Simulation summary

compound; case; theory; remark; result
a-InGaZnO4 obtained at a quenching rate of 3 K ps⁻¹; Ga atom (bonded to 4 O at 1.85 to 1.93 Å), defect-free, quenched sample 2; LAK on r²SCAN geometries; "such values missed their lab check; a learned potential made the glass"; nuclear quadrupole coupling constant C_Q of ⁷¹Ga 33.5 MHz
germanium-I; substitutional rhenium (Re(Ge)), charge -1, no free-carrier scattering; PBEsol (partly with r²SCAN force constants) + T-matrix and Boltzmann transport; "the same calculation in r2SCAN missed its lab check on dopants that give free carriers; the host's gap nearly or wholly closes in this functional"; "concentration of defects at which the phonon thermal conductivity at 300 K falls by 10% 1e+19 cm⁻³; concentration of defects at which the phonon thermal conductivity at 300 K falls by 50% 2.2e+20 cm⁻³"